| Crystal | System | Method | Remark | Bonded Al–H distance [angstrom] | Shortest Al–N bond length [angstrom] | d_max(Al–N) [angstrom] |
|---|---|---|---|---|---|---|
| bare AlN (10-10) substrate | surface Al atom (bonded to H and 3 N; 0.1 Å above the adsorbate-free surface's top heavy atom) beside reacted SiH3(NMe2) (split into C2H8NSi (on Al and N) and H (on Al)), 1.08 nm⁻² coverage | r2SCAN+rVV10 | other products may be lower | 1.61 | 1.88 | 1.97 |